Simulation summary

compound; space group; case; functional; work function φ [eV]
Sc2VC2; C2/c; (010) surface, 9.7 Å film; WC; 1.88
(110) YHf4Ru5 surface; P4/mmm; 9.1 Å thin film; PBEsol; 4.27
(010) ordered NiGe0.5Si0.5 surface; Pmc2_1; 16.9 Å thin film; PBEsol; 4.44
(010) Sc6PtCu5 surface; Cmmm; 6.8 Å thin film; r2SCAN; 3.54
Ni4AgAl5; P4/mmm; (110) surface, 4.1 Å film; LDA; 4.82
(11-20) BaMgAuZn surface; R3m; 7.0 Å thin film; rev-vdW-DF2; 3.23
(100) MgAgCu2 surface; I-4m2; 9.6 Å thin film; HSE06; 3.84
Sc2MnRh3; Cmmm; (100) surface, 6.5 Å film; PBEsol; 4.29